r2SCAN+SOC run on AuBiSr in P4/nmm (remark: doubtful: it includes the strain energy of another functional's geometry) finished: formation energy = -0.70 eV/atom
DFT (PBEsol) run on ordered HgSe0.4Te0.6 in Immm finished: density of states within about 0.2 eV of the Fermi level = 0.547 states/eV per atom